DFT results

When Rb2Te4Zn3 (Ibam) is calculated with r2SCAN meta-GGA, the atomic volume is 33.5 Å³/atom.